Crystal	Symmetry	Theory	Mean atomic volume [A^3/atom]
Pd6Ag2Sn	C2/m	DFT (r2SCAN)	16.0